DFT results

ZrCp(NMe2)3 adsorbed on bare Mo(110), molecular adsorbate, areal density 0.89 nm⁻² by rev-vdW-DF2 => length of the shortest adsorbate-to-surface N-Mo bond 2.25 Å